Simulation summary

| compound | space group | theory | remark | electron effective mass [electron masses] |
|---|---|---|---|---|
| Zn₃HgSSeTe₂ | Cm | DFT-HSE06 | - | 0.11 |
| Ca₅Se₄Te | I4/m | r2SCAN+D3(BJ)-ATM | doubtful | 0.39 |
| BeZnSi₂Sb₄ | I4̄ | DFT-r2SCAN | - | 0.35 |
| Cd₄SSe₂Te | Amm2 | DFT-r2SCAN | - | 0.10 |